LDA predicts that a neutral S vacancy in V2S in P4/nmm (24-atom cell) has a near-Fermi-level density of states (DOS, window half-width ≈ 0.4 eV) of 0.777 states/eV per atom.
r2SCAN+D3(BJ) predicts that a V(La)^{0} center (next to 2 As, 1 Ge and 3 Te) in La6Ge2AsTe3 in P-1, No. 2 (36-atom cell) (remark: doubtful: the average over energy may be far from the value at the Fermi level itself, and can even change the other way) has a near-Fermi-level density of states (DOS, window half-width ≈ 0.4 eV) of 0.276 states/eV per atom.
HSE06 predicts that a neutral Sc-on-Co antisite in Sc3CoZn2 in P4/mmm (24-atom cell) has a near-Fermi-level density of states (DOS, window half-width ≈ 0.4 eV) of 0.501 states/eV per atom, a spin polarisation in the vicinity of the Fermi level of 0.71 % and a maximum local spin moment of 1.718 μB.
r2SCAN predicts that MgRh2Bi4 in R-3m, No. 166 has a near-Fermi-level density of states (DOS, window half-width ≈ 0.4 eV) of 0.501 states/eV per atom.